Calculated properties

Crystal  Symmetry  Case  Functional  Remark  Result  expt.
Sc4HfGeSi2O14  Cm  -  DFT-PBEsol  -  mean electron mass 2.32 m_e  -
perovskite-type RbNbO3  Amm2  -  DFT-PBEsol  -  lowest optical phonon at the zone centre (negative if imaginary) 29.72 cm⁻¹; mean electronic relative permittivity 5.382; long-wavelength refractive index (mean over directions) 2.320  -
GaSBr  -  two-dimensional (2D) nanosheet  vdW-DF-cx  -  electron affinity 4.84 eV  -
TaNb2CN2  Imm2  +1% biaxial strain in the (010) plane  DFT-PBE  -  volume 11.2 Å³/atom  -
Rb2GeS3  C2/m  -  DFT-r2SCAN  -  computed band gap 2.60 eV  -
ordered W0.75Mo0.25Si2  C2/m  +3% biaxial strain in the (001) plane, other dimensions held  MACE-MPA-0 (machine-learned potential)  -  energy relative to the unstrained cell 49.19 meV/atom; mean in-plane stress, positive in tension 17.85 GPa  -
SnSi5C6  Pm  +1.5% biaxial strain in the (001) plane  DFT-PBE  -  computed smallest direct gap 1.408 eV  -
Pb3Ge5  Pm  -  MS2  -  density of states within about 0.2 eV of the Fermi level 0.290 states/eV per atom  -
ordered ZnS0.5Se0.5  P63mc  +2% biaxial strain in the (0001) plane  DFT-PBE  -  lattice constant a 4.029 Å; lattice constant c 12.80 Å; density 4.463 g/cm³; mean distance to the nearest neighbour 2.406 Å; shortest distance from S to its first shell of neighbours 2.358 Å; longest distance from S to its first shell of neighbours 2.429 Å  -
CoGa3  P42/mnm  -  DFT-r2SCAN  doubtful: the average over energy may be far from the value at the Fermi level itself, and can even change the other way  density of states within about 0.4 eV of the Fermi level 0.312 states/eV per atom  -
ordered Ga0.5In0.5N  P4/mmm  -  DFT-PBEsol  -  shear modulus (Hill average) 112.9 GPa; Young's modulus (Hill average) 282.5 GPa; elastic constant C11 359.4 GPa; elastic constant C12 70.83 GPa; elastic constant C13 134.7 GPa; elastic constant C33 300.7 GPa  -
Cd2Zn2S3Se  P3m1  +3% biaxial strain in the (0001) plane  DFT-PBEsol  -  lowest optical phonon at the zone centre (negative if imaginary) 30.96 cm⁻¹  -
PdCoSi2  P21/m  -  DFT-PBE  -  density of states within about 0.2 eV of the Fermi level 0.324 states/eV per atom  -
CdZn2O3  P3m1  -  DFT-r2SCAN  -  mean electron mass 0.12 m_e  -
ScSbSeSTe  -  two-dimensional (2D) nanosheet, +2% biaxial strain in its plane  DFT-PBE  doubtful  ionization energy 6.14 eV  -
cubic BaTiO3  Pm-3m  -  BLYP  -  shear modulus (Hill average) 98.24 GPa; Young's modulus (Hill average) 241.3 GPa; elastic constant C11 251.0 GPa; elastic constant C12 96.36 GPa; elastic constant C44 115.3 GPa  Young's modulus = 120 GPa (cubic, ceramic, above Tc), C11 = 214 GPa (cubic), C12 = 140 GPa (cubic), C44 = 119 GPa (cubic); BaTiO3 (tetragonal, P4mm): shear modulus = 67 GPa (293 K, polycrystal average from single-crystal data)
PI3  R-3  -1.5% uniaxial strain along [1-100], other dimensions held  DFT (LDA)  doubtful: the k-points may have missed a band edge, or a crossing of bands  computed smallest direct gap 1.781 eV  -
KFe2S6  Fd-3m  -  MACE-MPA-0 (machine-learned potential)  not the ground state  energy of formation -0.23 eV/atom  -
ZrNb2TaN4  Cm  -  MACE-MPA-0 (machine-learned potential)  -  energy of formation -1.09 eV/atom  -
Hf3Sn3N8  P-6  -  PET-OMAD-S (machine-learned potential)  -  bulk modulus 117 GPa  -
Ce3Tl  Pm-3m  -  DFT-PBEsol  -  net moment 0.57 μB/atom  -
HfWO5  Pmn21  +1% biaxial strain in the (010) plane  PET-OMat-S (machine-learned potential)  doubtful  energy relative to the unstrained cell 3.309 meV/atom; mean in-plane stress, positive in tension 3.592 GPa  -
Ag4FeO3  Cc  -  PBE+U  -  largest spin moment on one atom 3.810 μB  -
MnTe  P63/mmc  +1.5% biaxial strain in the (11-20) plane  MACE-MPA-0 (machine-learned potential)  -  energy relative to the unstrained cell 1.668 meV/atom; mean in-plane stress, positive in tension 0.746 GPa  -